compound & system & method & remark & result \\
\hline
(111) surface of germanium with every outermost atom terminated by a single hydrogen atom & etch step (*Ge)SiH2(OH) + HCl(g) → *GeH + SiH2Cl(OH)(g) (HCl breaking the last Si-Ge back bond), A$_{cell}$ = 1.25 nm² & r2SCAN+rVV10 & this method missed its lab check on barriers & activation energy from the adsorbed state 1.28 eV; transition-state energy relative to the separated reactants 0.97 eV; E$_{a}$,rev (from adsorbed products) 1.84 eV \\
Si(100)(2×1) with two Cl atoms per dimer (one on each Si) & etch step (*Si)2(*SiCl)CCl + HCl(g) → (*Si)2CHCl + *SiCl2 (HCl breaking the C-Si dimer bond; C in place of the reacting Si atom), A$_{cell}$ = 1.18 nm² & rev-vdW-DF2//r2SCAN+rVV10 & r2SCAN+rVV10 missed its lab check on barriers; a lower path may exist & activation energy from the adsorbed state 1.66 eV; transition-state energy relative to the separated reactants 1.52 eV; reverse activation energy 2.78 eV; overall activation barrier ΔE‡ (largest uphill difference between any state and a subsequent one) 1.66 eV \\
hydroxylated α-cristobalite SiO$_{2}$(101) (single silanols, 4.9 OH/nm²) & reaction O-Sn(iPr)(NMe2)2* + NH3 → O-Sn(iPr)(NH2)(NMe2)* + HNMe2 (co-reactant's ligand exchange; following O-H* + Sn(iPr)(NMe2)3 → O-Sn(iPr)(NMe2)2* + HNMe2; the grafted Sn is bonded to one O of the surface), A$_{cell}$ = 1.63 nm² & rev-vdW-DF2//r2SCAN+rVV10 & r2SCAN+rVV10 missed its lab check on barriers; a higher saddle may lie on the way; a lower path may exist; the saddle covers only part of the step & activation energy from the adsorbed state 0.50 eV; transition-state energy relative to the separated reactants -0.13 eV; activation barrier for the reverse reaction, starting from the adsorbed products 0.12 eV; largest energy rise from any state to any later state along the reaction coordinate, including product desorption 0.87 eV \\
F/NH-terminated β-Si$_{3}$N$_{4}$(0001) (6.0 F/nm², 6.0 NH/nm²) & etch step (*N)SiF3 + HF(g) + H2O(g) → *NH + H2O(g) + SiF4(g) (HF breaking the last Si-N back bond, with H2O as the proton's relay; once the site has reacted with 2 HF), A$_{cell}$ = 1.50 nm² & HSE06-D3(BJ)//r2SCAN+rVV10 & r2SCAN+rVV10 missed its lab check on barriers & activation energy from the adsorbed state 1.34 eV; transition-state energy relative to the separated reactants 0.38 eV; E$_{a}$,rev (from adsorbed products) 1.83 eV \\